Relaxed structures from a DFT study of interstitial O near the interface of amorphous Al2O3 on amorphous SiO2

They can include metastable forms and reference structures, such as a clean host or a free molecule. Learned potentials proposed many of the starting structures, and made any amorphous part.

A periodic cell (Al52O149Si35), relaxed in r2SCAN:
236
Lattice="11 0 0 0 11 0 0 0 24.3453" pbc="T T T"
Al 5.377 1.21 0.124
Al 2.467 2.599 0.09
Al 2.129 8.738 0.086
O 3.47 1.154 0.155
O 0.818 1.979 0.239
O 3.856 9.239 0.201
Si 6.959 7.423 0.294
O 3 6.062 0.379
Si 8.732 5.218 0.475
Al 5.808 4.612 0.704
O 5.167 2.895 0.777
Al 10.426 2.905 0.79
O 1.69 10.312 0.824
Al 0.177 0.373 0.86
O 5.965 6.531 1.217
Al 9.744 7.799 1.186
O 7.989 8.336 1.247
O 9.574 1.44 1.267
O 7.536 4.4 1.268
Al 3.452 10.726 1.321
O 5.129 0.337 1.732
O 2.686 3.316 1.749
O 9.479 6.08 1.671
O 1.853 8.016 1.673
Al 2.43 6.422 1.979
Al 4.322 3.145 2.345
O 10.887 3.561 2.369
O 5.327 4.579 2.497
O 10.493 8.603 2.494
Al 8.492 1.28 2.624
O 0.309 0.007 2.659
Al 1.24 9.408 2.692
O 1.214 5.484 2.838
Al 7.373 9.097 2.848
O 7.474 10.859 2.794
Al 10.368 5.21 2.959
Al 5.441 6.586 2.979
O 2.982 10.213 3.011
O 7.087 2.356 3.085
Al 1.556 3.652 3.099
Al 7.162 4.208 3.13
O 5.866 8.296 3.121
Al 5.916 0.919 3.231
O 3.651 6.535 3.298
O 4.467 2.073 3.724
O 8.838 4.451 3.738
O 1.615 2.053 3.98
Al 0.22 1.006 4.07
O 9.478 1.441 4.082
O 8.429 8.457 4.093
O 6.568 5.687 4.158
O 10.217 6.36 4.301
Al 10.241 8.118 4.264
O 2.791 4.11 4.376
O 1.001 8.694 4.395
Al 3.827 10.388 4.542
O 5.543 10.872 4.649
Al 3.072 5.784 4.82
Al 3.165 2.388 5.019
Al 9.157 5.293 5.356
Al 9.319 2.392 5.55
O 10.866 3.209 5.515
O 3.573 8.898 5.504
O 3.007 0.587 5.604
O 0.222 10.986 5.552
Al 7.931 8.311 5.808
O 4.446 5.729 5.87
Al 6.276 6.031 5.908
Al 1.884 8.415 5.858
O 8.381 3.768 6.122
O 2.014 6.668 6.086
O 7.981 10.111 6.121
Al 6.504 0.112 6.182
O 8.121 6.515 6.175
O 6.144 7.81 6.22
O 9.894 8.451 6.167
O 6.619 1.771 6.522
Al 9.711 10.441 6.503
Al 1.625 0.198 6.612
O 3.535 3.026 6.705
O 10.372 5.497 6.693
Al 4.729 8.666 6.811
O 9.436 1.253 6.869
Al 10.994 3.928 7.079
Al 7.118 3.244 7.211
O 6.128 4.693 7.159
Al 4.351 4.595 7.326
O 1.723 9.534 7.312
O 5.6 10.114 7.254
Al 9.781 6.92 7.58
O 1.288 1.491 7.745
O 1.564 4.28 7.701
Al 1.829 6.009 7.79
O 10.169 10.481 8.24
Al 2.526 2.847 8.282
Al 10.525 1.324 8.396
O 10.152 3.136 8.437
O 3.511 5.899 8.367
O 0.447 6.976 8.456
O 8.779 8.137 8.532
O 4.02 8.78 8.469
O 8.742 5.701 8.776
O 7.371 3.302 9.009
O 4.258 3.634 9.005
Al 2.446 9.395 8.986
Al 5.733 9.626 8.98
Al 8.963 9.719 9.266
O 7.348 10.403 9.331
Al 8.995 4.061 9.402
Al 7.764 7.016 9.431
O 6.236 7.939 9.646
O 5.078 0.126 9.724
Al 5.832 3.662 9.883
O 1.924 2.754 9.965
O 2.441 10.869 9.954
O 10.846 1.041 10.226
Al 3.699 5.357 10.167
O 1.744 5.473 10.243
Al 0.671 6.9 10.234
O 1.905 8.225 10.291
O 5.613 5.303 10.432
Al 6.686 0.643 10.536
Al 1.602 1.25 10.828
O 9.802 4.165 10.944
O 9.523 9.877 10.887
O 8.305 1.238 10.954
O 5.922 2.405 11.14
O 4.009 6.897 11.129
Al 4.038 10.833 11.103
O 7.792 6.754 11.165
Al 5.866 6.985 11.246
O 10.329 7.266 11.215
Si 9.659 0.425 11.254
Al 1.51 3.967 11.314
Si 2.926 8.001 11.622
O 3.329 4.16 11.707
O 3.676 9.345 11.893
O 3.113 1.013 12.039
O 5.828 10.9 11.956
O 0.952 2.372 12.224
Si 9.062 7.086 12.183
O 7.606 3.973 12.274
Si 9.184 4.297 12.439
Si 6.448 2.949 12.636
O 0.919 4.951 12.669
O 10.185 0.637 12.767
O 2.002 7.382 12.774
O 6.015 7.746 12.831
O 9.268 5.763 13.087
O 8.577 8.245 13.197
Si 3.72 4.024 13.301
Si 10.803 2.022 13.357
O 5.322 3.855 13.364
Si 6.089 0.226 13.523
O 6.862 1.67 13.541
O 9.747 3.21 13.461
Si 1.681 6 13.601
Si 3.234 1.104 13.679
Si 7.076 8.391 13.855
O 3.111 2.685 14.011
O 3.113 5.322 14.062
O 4.637 0.49 14.183
O 6.872 9.997 14.17
O 2.089 0.177 14.336
O 0.763 6.439 14.829
O 0.2 1.769 14.894
O 7.019 7.703 15.322
Si 1.098 0.602 15.552
O 0.221 10.398 16.131
Si 0.08 6.495 16.273
O 9.876 5.428 16.461
O 10.473 7.972 16.538
O 2.021 1.214 16.708
Si 6.896 7.779 16.931
Si 10.746 9.37 17.291
O 1.208 6.15 17.363
O 5.475 7.14 17.382
O 7.099 9.358 17.391
O 8.207 1.125 17.557
O 7.908 6.711 17.605
O 1.674 3.579 17.712
Si 8.924 5.475 17.779
O 8.279 3.966 17.902
O 3.165 8.01 17.887
Si 1.928 2.039 18.076
O 9.47 9.926 18.09
Si 7.991 10.554 18.106
Si 1.906 5.062 18.311
O 3.487 5.445 18.331
Si 4.243 6.896 18.369
O 0.838 9.151 18.444
Si 8.072 2.475 18.522
O 3.32 1.898 18.89
Si 2.328 8.893 18.934
O 0.794 1.329 19.026
O 3.093 10.295 19.038
O 6.554 2.299 19.1
O 9.81 5.93 19.067
O 7.322 10.821 19.576
O 9.098 2.338 19.801
O 1.169 5.068 19.763
Si 3.439 0.612 19.875
O 4.656 7.131 19.934
Si 6.401 1.054 20.141
O 4.927 0.498 20.383
Si 10.727 5.551 20.351
O 2.316 8.102 20.352
Si 0.814 1.128 20.654
O 2.345 0.776 21.076
O 9.772 4.51 21.148
Si 3.62 7.517 21.139
O 10.776 0.041 21.215
Si 9.762 2.92 21.177
O 0.335 2.527 21.285
O 0.086 6.612 21.486
O 6.781 1.673 21.568
O 4.271 8.739 21.987
O 9.928 8.781 21.972
O 3.284 6.244 22.072
Si 9.907 10.326 22.392
O 8.367 10.819 22.43
O 9.059 2.325 22.508
Si 0.02 7.76 22.594
Si 7.806 1.308 22.742
O 1.483 8.375 22.904
O 2.756 3.865 23.291
Si 4.953 9.344 23.304
O 5.372 10.874 23.257
Si 3.511 5.293 23.375
O 5.112 5.062 23.53
O 6.224 8.386 23.625
O 7.928 6.314 23.919
O 10.446 10.487 23.895
O 10.48 7.37 24.061
O 7.119 1.496 24.172
O 9.779 4.212 24.217

A periodic cell (Al52O149Si35), relaxed in HSE06:
236
Lattice="11 0 0 0 11 0 0 0 24.3453" pbc="T T T"
Al 2.426 2.894 0.04
Al 2.143 8.886 0.029
Al 5.547 1.065 0.127
O 0.91 2.029 0.212
Si 7.002 7.413 0.29
O 3.961 8.983 0.274
O 2.981 6.169 0.401
Si 8.719 5.184 0.474
Al 5.753 4.708 0.714
O 2.144 10.593 0.657
Al 0.453 0.391 0.847
Al 10.456 2.884 0.789
O 4.948 2.826 0.908
O 7.483 4.381 1.22
O 5.977 6.537 1.21
Al 9.764 7.776 1.224
O 9.681 1.395 1.268
O 8.01 8.323 1.256
O 1.802 8.157 1.627
Al 3.666 10.274 1.562
O 5.049 0.334 1.707
O 2.621 3.389 1.729
O 9.456 6.051 1.674
Al 2.37 6.515 1.964
O 10.883 3.59 2.352
O 5.343 4.508 2.458
Al 8.501 1.28 2.561
O 10.467 8.553 2.585
O 0.505 10.936 2.609
Al 4.101 3.327 2.658
O 7.444 10.879 2.734
Al 7.357 9.117 2.844
O 1.223 5.531 2.914
Al 1.188 9.285 2.878
O 7.08 2.342 3.046
Al 10.311 5.191 2.99
Al 5.436 6.736 2.963
O 5.792 8.437 3.012
Al 1.502 3.678 3.096
Al 7.134 4.221 3.097
Al 5.89 0.936 3.234
O 3.011 9.985 3.161
O 3.641 6.587 3.254
O 8.786 4.407 3.728
O 4.45 2.015 3.758
Al 0.259 0.957 4.015
O 9.528 1.41 4.008
O 1.602 2.087 4
O 6.508 5.757 4.082
O 8.364 8.454 4.111
O 2.999 4.066 4.158
O 10.165 6.317 4.324
Al 10.16 8.053 4.33
O 0.955 8.591 4.5
Al 3.858 10.302 4.662
O 5.543 10.859 4.656
Al 3.064 5.775 4.756
Al 3.142 2.304 5.031
Al 9.129 5.249 5.366
Al 9.34 2.418 5.453
O 10.828 3.321 5.451
O 0.217 10.94 5.502
O 2.977 0.53 5.621
O 3.551 8.823 5.6
O 4.413 5.706 5.826
Al 7.883 8.286 5.829
Al 6.245 6.006 5.858
Al 1.864 8.335 5.943
O 8.334 3.721 6.091
O 8.067 6.477 6.141
O 1.991 6.582 6.084
O 7.942 10.096 6.135
Al 6.472 0.088 6.216
O 6.11 7.774 6.242
O 9.828 8.428 6.179
Al 9.668 10.457 6.463
Al 1.577 0.153 6.618
O 6.534 1.736 6.577
O 3.452 3.04 6.654
O 10.313 5.502 6.728
O 9.451 1.268 6.771
Al 4.711 8.588 6.892
Al 10.938 3.933 7.057
O 6.087 4.659 7.098
Al 7.083 3.215 7.189
Al 4.317 4.584 7.288
O 1.684 9.505 7.346
O 5.558 10.069 7.262
Al 9.742 6.912 7.602
O 1.253 1.473 7.718
O 1.504 4.252 7.702
Al 1.791 5.964 7.818
O 10.105 10.507 8.2
Al 2.486 2.841 8.262
O 3.49 5.881 8.341
Al 10.485 1.332 8.351
O 10.093 3.126 8.405
O 0.426 6.981 8.452
O 8.738 8.14 8.529
O 3.989 8.769 8.525
O 8.698 5.713 8.78
O 7.332 3.314 8.985
O 4.23 3.605 8.95
Al 2.415 9.389 9.017
Al 5.699 9.631 9.002
Al 8.919 9.731 9.238
O 7.306 10.409 9.326
Al 8.951 4.065 9.378
Al 7.73 7.024 9.436
O 6.207 7.943 9.649
O 5.043 0.132 9.723
Al 5.789 3.66 9.849
O 1.903 2.749 9.947
O 2.407 10.87 9.957
Al 3.67 5.368 10.144
O 10.816 1.046 10.187
O 1.721 5.473 10.197
Al 0.642 6.895 10.232
O 1.867 8.222 10.306
O 5.568 5.302 10.397
Al 6.652 0.654 10.529
Al 1.565 1.254 10.812
O 9.504 9.885 10.847
O 8.276 1.234 10.929
O 9.759 4.166 10.916
O 5.898 2.413 11.116
O 3.977 6.894 11.123
Al 4.005 10.836 11.102
Si 9.635 0.43 11.216
O 7.751 6.746 11.162
Al 5.832 6.981 11.239
O 10.286 7.26 11.192
Al 1.495 3.971 11.292
Si 2.899 7.998 11.624
O 3.307 4.166 11.68
O 3.652 9.341 11.876
O 5.793 10.913 11.946
O 3.08 1.009 12.037
O 0.924 2.373 12.195
Si 9.029 7.078 12.168
O 7.578 3.975 12.259
Si 9.156 4.293 12.413
Si 6.42 2.955 12.613
O 0.901 4.952 12.636
O 10.166 0.637 12.726
O 1.978 7.382 12.775
O 5.986 7.745 12.82
O 9.243 5.756 13.065
O 8.546 8.241 13.175
Si 10.777 2.019 13.325
O 5.295 3.862 13.336
Si 3.694 4.031 13.275
O 9.721 3.203 13.427
Si 6.064 0.235 13.509
O 6.831 1.678 13.519
Si 1.651 5.989 13.579
Si 3.217 1.112 13.672
Si 7.049 8.396 13.834
O 3.094 2.693 13.988
O 3.087 5.322 14.038
O 6.849 10.002 14.14
O 4.618 0.5 14.177
O 2.086 0.193 14.351
O 0.727 6.416 14.806
O 0.169 1.763 14.86
O 7.005 7.721 15.304
Si 1.076 0.622 15.545
O 0.223 10.399 16.109
Si 0.063 6.497 16.253
O 9.861 5.435 16.471
O 10.464 7.978 16.506
O 1.963 1.258 16.712
Si 6.883 7.799 16.909
O 1.208 6.171 17.326
O 5.455 7.178 17.349
Si 10.741 9.372 17.26
O 7.094 9.376 17.369
O 8.179 1.147 17.565
O 7.878 6.719 17.585
O 1.686 3.615 17.735
Si 8.904 5.499 17.783
O 8.269 3.986 17.932
O 3.168 8.08 17.876
O 9.467 9.946 18.043
Si 1.936 2.075 18.084
Si 7.989 10.563 18.087
Si 1.901 5.109 18.302
O 3.476 5.507 18.329
Si 4.234 6.953 18.348
O 0.819 9.149 18.421
Si 8.08 2.489 18.544
O 3.354 1.926 18.849
Si 2.309 8.937 18.924
O 0.835 1.374 19.075
O 9.79 5.994 19.055
O 3.024 10.358 19.06
O 6.596 2.304 19.191
O 7.352 10.797 19.572
O 1.151 5.141 19.742
O 9.143 2.344 19.786
Si 3.459 0.666 19.863
O 4.668 7.196 19.904
Si 6.439 1.011 20.168
O 4.949 0.481 20.337
Si 10.711 5.61 20.335
O 2.323 8.144 20.336
Si 0.871 1.202 20.703
O 2.42 0.907 21.101
O 9.753 4.553 21.099
Si 3.634 7.572 21.108
Si 9.775 2.969 21.153
O 10.897 0.091 21.325
O 0.344 2.593 21.301
O 0.061 6.641 21.496
O 6.805 1.502 21.638
O 4.28 8.773 21.981
O 9.978 8.829 22.031
O 3.329 6.322 22.055
O 9.038 2.421 22.477
Si 10.069 10.35 22.512
Si 0.034 7.764 22.629
O 8.559 10.883 22.671
Si 7.886 1.335 22.8
O 1.51 8.365 22.905
O 2.438 4.135 23.236
Si 4.982 9.25 23.325
Si 3.424 5.398 23.377
O 5.279 10.791 23.355
O 4.97 4.952 23.573
O 6.298 8.342 23.573
O 7.941 6.29 23.914
O 10.756 10.391 23.972
O 10.504 7.362 24.098
O 7.167 1.591 24.212
O 4.109 2.161 24.247
O 9.772 4.179 24.238

A periodic cell (Al52O149Si35, charge -1, net moment 1 μB), relaxed in HSE06:
236
Lattice="11 0 0 0 11 0 0 0 24.3453" pbc="T T T"
Al 5.358 1.137 0.13
Al 2.509 2.564 0.116
Al 2.131 8.71 0.094
O 3.45 1.099 0.163
O 3.851 9.215 0.183
O 0.831 1.981 0.256
Si 6.986 7.485 0.294
O 2.995 6.062 0.408
Si 8.756 5.247 0.503
Al 5.883 4.3 0.67
Al 10.455 2.925 0.81
Al 0.184 0.381 0.88
O 5.138 2.757 0.931
O 1.676 10.269 0.865
Al 9.795 7.818 1.165
O 8.056 8.413 1.2
O 9.576 1.483 1.283
O 7.56 4.421 1.302
Al 3.457 10.707 1.309
O 6.002 6.821 1.372
O 5.162 0.225 1.73
O 9.505 6.105 1.694
O 1.835 7.995 1.688
O 2.676 3.333 1.758
Al 2.434 6.415 1.999
Al 4.274 3.189 2.432
O 10.918 3.602 2.373
O 5.348 4.611 2.426
O 10.484 8.627 2.498
Al 8.517 1.315 2.642
O 0.313 0.036 2.677
Al 1.238 9.432 2.671
Al 7.496 9.138 2.789
O 7.515 10.881 2.796
Al 10.387 5.225 2.997
O 1.258 5.5 2.952
Al 5.425 6.43 2.993
O 2.984 10.214 3.017
O 7.096 2.361 3.103
Al 1.571 3.658 3.109
O 5.927 8.255 3.061
Al 5.912 0.91 3.187
Al 7.212 4.2 3.158
O 3.671 6.552 3.317
O 4.48 2.044 3.743
O 8.864 4.439 3.761
O 1.631 2.081 4.014
Al 0.237 1.036 4.081
O 9.493 1.46 4.102
O 8.423 8.464 4.09
O 6.552 5.636 4.183
O 2.919 4.094 4.311
O 10.205 6.381 4.32
Al 10.249 8.124 4.257
O 0.996 8.716 4.393
Al 3.813 10.429 4.537
O 5.553 10.84 4.621
Al 3.059 5.777 4.809
Al 3.169 2.388 5.026
Al 9.155 5.307 5.36
O 10.871 3.224 5.545
O 3.572 8.922 5.491
O 0.221 0.005 5.562
O 3.012 0.599 5.629
Al 9.334 2.427 5.553
Al 7.944 8.319 5.804
Al 1.887 8.426 5.84
O 4.428 5.752 5.879
Al 6.264 6.03 5.916
O 8.362 3.779 6.134
O 2.007 6.677 6.076
O 7.976 10.121 6.112
Al 6.498 0.117 6.164
O 8.107 6.526 6.189
O 6.134 7.826 6.154
O 9.878 8.466 6.166
O 6.572 1.769 6.534
Al 9.7 10.472 6.489
Al 1.618 0.208 6.618
O 3.505 3.051 6.712
O 10.361 5.517 6.708
Al 4.731 8.677 6.784
O 9.414 1.272 6.869
Al 10.968 3.948 7.089
Al 7.094 3.24 7.198
O 6.104 4.693 7.161
O 5.61 10.11 7.245
Al 4.328 4.613 7.323
O 1.728 9.538 7.307
Al 9.77 6.931 7.576
O 1.536 4.295 7.717
O 1.281 1.492 7.759
Al 1.81 6.019 7.774
O 10.15 10.497 8.227
Al 2.499 2.866 8.278
Al 10.509 1.337 8.377
O 10.138 3.143 8.445
O 3.484 5.905 8.365
O 4.025 8.784 8.449
O 0.44 6.983 8.461
O 8.773 8.143 8.531
O 8.73 5.71 8.783
O 7.352 3.309 9
O 4.237 3.652 9.013
Al 2.45 9.391 8.974
Al 5.724 9.619 8.968
Al 8.951 9.729 9.246
O 7.331 10.393 9.335
Al 8.972 4.067 9.391
Al 7.765 7.023 9.431
O 6.232 7.93 9.633
O 5.066 0.11 9.725
Al 5.818 3.666 9.875
O 1.922 2.751 9.971
O 2.434 10.858 9.955
Al 3.683 5.349 10.147
O 10.834 1.04 10.213
Al 0.67 6.891 10.234
O 1.736 5.466 10.258
O 1.905 8.219 10.277
O 5.606 5.301 10.429
Al 6.67 0.631 10.532
Al 1.587 1.244 10.816
O 8.289 1.22 10.942
O 9.76 4.158 10.941
O 9.519 9.874 10.864
O 5.919 2.406 11.133
O 4.005 6.89 11.108
Al 4.02 10.82 11.099
Si 9.649 0.419 11.232
O 7.787 6.755 11.16
Al 5.857 6.976 11.225
O 10.327 7.257 11.218
Al 1.518 3.962 11.324
Si 2.922 7.986 11.604
O 3.331 4.152 11.71
O 3.666 9.329 11.884
O 3.097 0.992 12.044
O 5.806 10.902 11.952
O 0.942 2.348 12.219
Si 9.057 7.073 12.176
O 7.592 3.965 12.304
Si 9.171 4.283 12.44
Si 6.436 2.937 12.634
O 10.167 0.624 12.746
O 0.923 4.913 12.689
O 2 7.356 12.748
O 6.004 7.74 12.805
O 9.261 5.751 13.079
O 8.562 8.226 13.193
Si 10.79 1.998 13.345
Si 3.712 4.014 13.3
O 5.311 3.833 13.371
Si 6.074 0.217 13.515
O 6.847 1.657 13.535
O 9.745 3.193 13.451
Si 1.682 5.981 13.587
Si 3.225 1.095 13.68
Si 7.057 8.379 13.834
O 3.103 2.675 14.006
O 3.117 5.315 14.06
O 6.859 9.984 14.146
O 4.629 0.484 14.184
O 2.096 0.171 14.359
O 0.773 6.449 14.809
O 0.166 1.716 14.882
O 6.973 7.693 15.295
Si 1.091 0.586 15.564
Si 0.09 6.48 16.25
O 0.27 10.354 16.159
O 9.894 5.405 16.423
O 10.47 7.949 16.518
O 1.978 1.242 16.716
Si 6.89 7.765 16.905
O 1.228 6.139 17.324
Si 10.763 9.324 17.302
O 5.478 7.144 17.39
O 7.127 9.339 17.354
O 8.235 1.103 17.52
O 7.901 6.676 17.534
O 1.681 3.585 17.746
Si 8.923 5.452 17.726
O 8.277 3.945 17.839
O 3.201 8.04 17.931
Si 1.92 2.042 18.099
O 9.487 9.907 18.074
Si 8.011 10.537 18.076
Si 1.907 5.078 18.313
O 3.486 5.46 18.335
Si 4.258 6.901 18.394
Si 8.077 2.458 18.477
O 0.82 9.04 18.469
O 3.331 1.876 18.865
O 6.554 2.265 19.025
O 9.798 5.933 19.006
Si 2.312 8.851 18.994
O 0.807 1.342 19.07
O 2.97 10.297 19.129
O 7.333 10.804 19.53
O 1.15 5.12 19.747
O 9.098 2.362 19.754
Si 3.424 0.623 19.893
O 4.694 7.093 19.951
Si 6.4 1.031 20.085
O 4.935 0.444 20.297
Si 10.698 5.592 20.315
O 2.346 8.012 20.375
Si 0.828 1.185 20.708
O 2.376 0.889 21.112
Si 9.729 2.961 21.141
O 9.736 4.551 21.092
Si 3.666 7.467 21.173
O 10.83 0.094 21.314
O 0.305 2.593 21.27
O 0.023 6.676 21.43
O 6.758 1.673 21.492
O 4.28 8.726 21.976
O 9.921 8.841 21.991
O 3.391 6.201 22.125
O 8.382 10.898 22.447
O 8.992 2.405 22.452
Si 9.905 10.375 22.456
Si 10.996 7.787 22.582
Si 7.757 1.365 22.712
O 1.469 8.355 22.916
O 5.404 10.845 23.246
O 2.85 3.834 23.341
Si 4.961 9.344 23.291
Si 3.583 5.266 23.457
O 6.238 8.372 23.583
O 5.187 5.076 23.678
O 7.91 6.321 23.969
O 10.454 7.33 24.029
O 10.432 10.467 23.961
O 7.038 1.66 24.096
O 9.78 4.226 24.241

A periodic cell (Al52O149Si35, charge -2), relaxed in HSE06:
236
Lattice="11 0 0 0 11 0 0 0 24.3453" pbc="T T T"
Al 5.376 1.203 0.128
Al 2.504 2.598 0.124
Al 2.146 8.71 0.112
O 3.455 1.139 0.162
O 3.856 9.239 0.211
O 0.84 1.988 0.281
Si 6.958 7.393 0.319
O 2.994 6.082 0.375
Si 8.743 5.197 0.499
Al 5.82 4.579 0.724
O 5.173 2.886 0.809
Al 10.453 2.909 0.837
Al 0.187 0.379 0.873
O 1.677 10.275 0.858
Al 9.738 7.79 1.19
O 9.584 1.456 1.291
O 7.557 4.385 1.295
O 5.998 6.496 1.256
O 7.987 8.317 1.263
Al 3.457 10.743 1.313
O 5.139 0.324 1.741
O 9.514 6.065 1.673
O 1.865 7.999 1.699
O 2.71 3.351 1.773
Al 2.449 6.405 1.984
Al 4.343 3.135 2.354
O 10.918 3.577 2.398
O 5.359 4.559 2.534
O 10.497 8.603 2.479
Al 8.499 1.279 2.635
O 0.303 0.017 2.672
Al 1.24 9.426 2.665
O 7.485 10.856 2.806
O 1.247 5.497 2.903
Al 7.357 9.092 2.856
Al 10.386 5.211 2.99
Al 5.477 6.602 2.999
O 2.982 10.231 3.014
O 7.099 2.345 3.117
Al 1.581 3.659 3.116
Al 7.173 4.205 3.148
Al 5.924 0.913 3.215
O 5.883 8.293 3.168
O 3.681 6.527 3.295
O 4.47 2.068 3.743
O 8.852 4.424 3.763
O 1.638 2.055 3.986
Al 0.233 1.032 4.067
O 9.484 1.44 4.096
O 8.447 8.498 4.101
O 6.591 5.692 4.191
Al 10.24 8.129 4.236
O 10.196 6.382 4.303
O 2.804 4.109 4.411
O 0.987 8.725 4.391
Al 3.829 10.419 4.528
O 5.545 10.89 4.66
Al 3.076 5.787 4.794
Al 3.159 2.393 5.016
Al 9.135 5.319 5.338
Al 9.326 2.426 5.533
O 10.88 3.189 5.546
O 3.568 8.928 5.502
O 0.217 0.007 5.562
O 3.012 0.597 5.625
Al 7.926 8.33 5.792
Al 1.882 8.437 5.831
O 4.432 5.749 5.88
Al 6.261 6.042 5.911
O 8.373 3.784 6.145
O 2.01 6.692 6.062
O 7.964 10.123 6.141
Al 6.491 0.132 6.185
O 8.129 6.545 6.207
O 9.885 8.471 6.182
O 6.145 7.816 6.253
Al 9.696 10.468 6.483
Al 1.618 0.213 6.605
O 6.573 1.776 6.581
O 3.516 3.038 6.734
O 10.363 5.518 6.688
Al 4.726 8.684 6.792
O 9.406 1.275 6.861
Al 10.957 3.948 7.069
Al 7.101 3.255 7.206
O 6.107 4.704 7.173
Al 4.327 4.615 7.315
O 1.723 9.545 7.309
O 5.591 10.126 7.258
Al 9.755 6.949 7.529
O 1.523 4.295 7.715
Al 1.797 6.021 7.734
O 1.28 1.486 7.765
O 10.144 10.506 8.229
Al 2.487 2.869 8.266
Al 10.501 1.341 8.359
O 10.139 3.147 8.444
O 3.465 5.91 8.356
O 0.436 6.98 8.447
O 8.78 8.144 8.546
O 4.02 8.788 8.466
O 8.726 5.71 8.781
O 7.356 3.315 9.013
O 4.236 3.68 9.033
Al 2.44 9.392 8.969
Al 5.718 9.622 8.969
Al 8.946 9.732 9.242
O 7.326 10.398 9.344
Al 8.976 4.075 9.384
Al 7.763 7.024 9.424
O 6.232 7.939 9.647
O 5.061 0.115 9.732
Al 5.822 3.679 9.876
O 1.925 2.756 9.97
O 2.424 10.854 9.964
Al 3.681 5.351 10.128
O 10.825 1.049 10.212
Al 0.663 6.888 10.211
O 1.733 5.469 10.276
O 1.895 8.22 10.28
O 5.612 5.311 10.439
Al 6.664 0.635 10.532
Al 1.579 1.248 10.803
O 9.753 4.162 10.943
O 9.515 9.88 10.864
O 8.279 1.224 10.958
O 5.916 2.416 11.139
O 4.001 6.891 11.106
Al 4.008 10.816 11.095
Si 9.644 0.425 11.229
O 7.793 6.762 11.159
Al 5.856 6.983 11.223
O 10.34 7.258 11.226
Al 1.524 3.967 11.326
Si 2.914 7.984 11.601
O 3.332 4.153 11.72
O 3.658 9.327 11.889
O 3.099 0.997 12.044
O 5.802 10.903 11.956
O 0.943 2.351 12.215
Si 9.062 7.078 12.172
O 7.586 3.975 12.321
Si 9.166 4.29 12.439
Si 6.431 2.942 12.638
O 10.167 0.629 12.745
O 0.926 4.905 12.706
O 2.008 7.356 12.762
O 6.007 7.739 12.812
O 9.262 5.757 13.08
O 8.567 8.228 13.197
Si 10.789 2.006 13.336
Si 3.71 4.017 13.307
O 9.741 3.197 13.449
O 5.308 3.833 13.385
Si 6.072 0.22 13.515
O 6.842 1.661 13.541
Si 1.682 5.981 13.594
Si 3.227 1.097 13.676
Si 7.061 8.383 13.834
O 3.102 2.674 14.012
O 3.116 5.315 14.075
O 6.861 9.989 14.147
O 4.627 0.482 14.188
O 2.094 0.175 14.355
O 0.771 6.451 14.818
O 0.169 1.734 14.875
O 6.977 7.705 15.303
Si 1.097 0.61 15.558
O 0.271 10.386 16.161
Si 0.087 6.506 16.258
O 9.892 5.433 16.449
O 10.468 7.979 16.508
O 1.996 1.277 16.696
Si 6.888 7.789 16.912
O 1.222 6.184 17.34
Si 10.759 9.353 17.297
O 5.475 7.17 17.398
O 7.12 9.367 17.353
O 8.218 1.135 17.522
O 7.9 6.706 17.551
O 1.701 3.629 17.714
Si 8.922 5.482 17.755
O 8.273 3.975 17.862
O 3.198 8.075 17.925
Si 1.938 2.087 18.074
O 9.479 9.937 18.06
Si 8.003 10.567 18.077
Si 1.903 5.112 18.318
O 3.48 5.5 18.346
Si 4.252 6.94 18.405
Si 8.073 2.483 18.494
O 0.816 9.072 18.462
O 3.347 1.92 18.844
O 0.816 1.4 19.037
O 9.792 5.966 19.035
Si 2.312 8.898 18.984
O 6.556 2.293 19.056
O 2.968 10.349 19.081
O 7.33 10.826 19.532
O 1.135 5.121 19.743
O 9.102 2.37 19.756
Si 3.429 0.66 19.869
O 4.682 7.144 19.957
Si 6.403 1.05 20.11
O 4.933 0.464 20.284
Si 10.693 5.599 20.343
O 2.345 8.084 20.375
Si 0.831 1.22 20.675
O 2.377 0.921 21.08
O 9.717 4.553 21.094
O 10.827 0.113 21.227
Si 9.726 2.962 21.154
Si 3.646 7.503 21.186
O 0.308 2.615 21.262
O 6.753 1.668 21.526
O 0.041 6.654 21.473
O 9.985 8.855 21.936
O 4.29 8.728 22.01
O 3.317 6.21 22.075
Si 9.932 10.389 22.396
O 8.396 10.872 22.374
O 9 2.377 22.451
Si 0.016 7.803 22.599
Si 7.773 1.325 22.728
O 1.499 8.346 22.926
O 2.754 3.862 23.318
Si 4.972 9.35 23.333
O 5.401 10.854 23.266
Si 3.539 5.269 23.408
O 5.131 5.057 23.562
O 6.213 8.345 23.654
O 7.94 6.292 23.944
O 10.471 10.536 23.884
O 10.437 7.41 24.041
O 7.103 1.558 24.136
O 9.789 4.192 24.238
